Simulation summary

r2SCAN+rVV10 predicts that Gd-doped monoclinic Hf0.75Zr0.25O2 (P21/c) with Gd on 12.5% of cation sites and charge-compensating vacancies on 3.12% of O sites (stress-free, one quasi-random Hf21Zr7Gd4O62 cell) has a mean Gd charge state from Bader partitioning, positive for electron loss of 2.20 e, a mean Hf charge state from Bader partitioning, positive for electron loss of 2.71 e, a mean Zr charge state from Bader partitioning, positive for electron loss of 2.67 e and a mean O charge state from Bader partitioning, positive for electron loss of -1.36 e.